HSE06 on r2SCAN geometries gives an O atom (bonded to 1 Ga and 2 Zn; 3.71 Å from the defect) at interstitial H (charge -1; as a hydroxyl; nearest metals Ga at 2.4 Å, Zn at 2.7 Å, Ga at 2.8 Å, Ga at 3.0 Å and Ga at 3.0 Å) in amorphous Ga-Zn oxide (Ga:Zn = 2:1) (remark: such values missed their lab check; a learned potential made the glass; metals trap two of the electrons) an oxygen-17 quadrupolar coupling C_Q of 3.99 MHz. HSE06 on r2SCAN geometries gives an O atom (bonded to 2 In, 1 Ga and 1 Zn; 3.09 Å from the defect) at an O vacancy with one H 2.7 Å away (charge -1; as H on metal; the missing O was bonded to 2 In and 1 Zn; the metals nearest to the vacant site are Zn at 1.7 Å, In at 1.7 Å, In at 2.3 Å, Zn at 3.2 Å and In at 3.3 Å) in underdense amorphous InGaZnO4 of density 5.53 g/cm³ (remark: such values missed their lab check; a learned potential made the glass; metals trap two of the electrons, and in HSE06 such forms are almost never as stable as charge +1) an oxygen-17 quadrupolar coupling C_Q of -3.37 MHz. r2SCAN meta-GGA predicts that an O atom (bonded to 1 In and 2 Ga; 3.80 Å from the defect) at an O vacancy (charge +2; the missing O was bonded to 1 In, 1 Ga and 1 Zn; nearest metals Zn at 1.7 Å, Ga at 1.9 Å, In at 2.3 Å, Ga at 3.5 Å and Ga at 3.8 Å) in amorphous 2:3:1 indium-gallium-zinc oxide (remark: such values missed their lab check; a learned potential made the glass; the sign means little, as η is near 1) has an oxygen-17 quadrupolar coupling C_Q of -5.53 MHz and a quadrupolar asymmetry parameter η_Q of 0.94. LAK on r2SCAN geometries gives an O atom (bonded to 3 In and 1 Zn; 2.87 Å from the defect) at interstitial H (charge -1; as H on metal; nearest metals In at 1.9 Å, In at 2.0 Å, In at 2.8 Å, Zn at 3.0 Å and In at 3.2 Å) in indium zinc oxide (amorphous, 5 In per 1 Zn) (remark: such values missed their lab check; a learned potential made the glass; usually not the lowest form at this charge; includes a lasting rearrangement of the glass) an oxygen-17 quadrupolar coupling C_Q of -1.40 MHz. LAK on r2SCAN geometries gives an O atom (bonded to 3 In and 1 Ga at 1.94 to 2.25 Å) in amorphous In-Ga oxide (In:Ga = 1:1) (defect-free, quenched sample 8) (remark: such values missed their lab check; a learned potential made the glass; the sign means little, as η is near 1) an oxygen-17 quadrupolar coupling C_Q of -2.01 MHz. HSE06 on r2SCAN geometries gives an O atom (bonded to 3 In; 2.36 Å from the defect) at interstitial H (charge +1; as a hydroxyl; nearest metals In at 2.5 Å, In at 2.6 Å, In at 2.6 Å, In at 3.0 Å and In at 3.4 Å) in amorphous In2O3 (remark: such values missed their lab check; a learned potential made the glass; the sign means little, as η is near 1) an oxygen-17 quadrupolar coupling C_Q of 5.00 MHz. HSE06 on r2SCAN geometries gives an O atom (bonded to 2 Ga and 2 Zn; 3.27 Å from the defect) at an O vacancy holding one H (charge -1; as H on metal; the missing O was bonded to 1 Ga and 2 Zn; nearest metals Ga at 1.5 Å, Zn at 1.5 Å, Zn at 1.9 Å, Zn at 3.1 Å and Zn at 3.2 Å) in gallium zinc oxide (amorphous, 1 Ga per 5 Zn) (remark: such values missed their lab check; a learned potential made the glass; it may ionize in a larger cell; metals trap two of the electrons, and in HSE06 such forms are almost never as stable as charge +1; the sign means little, as η is near 1) an oxygen-17 quadrupolar coupling C_Q of 1.45 MHz. HSE06 on r2SCAN geometries predicts that an O atom (bonded to 4 Zn; 2.83 Å from the defect) at interstitial H (charge -1; as a hydroxyl; nearest metals Zn at 2.3 Å, Zn at 2.4 Å, Zn at 2.5 Å, In at 2.5 Å and Zn at 2.8 Å) in amorphous 5:1:6 indium-gallium-zinc oxide (remark: such values missed their lab check; a learned potential made the glass; it may ionize in a larger cell; metals trap two of the electrons, and in HSE06 such forms are almost never as stable as charge +1; the sign means little, as η is near 1) has an oxygen-17 quadrupolar coupling C_Q of -2.00 MHz.